Formula; System; Functional; Mixing enthalpy ΔH_mix with respect to Sn3Se4S2 and Sn3S2O4 in the same 2D structure [meV/atom]
Sn3Se3S2O; sheet; r²SCAN+D3(BJ); 52.33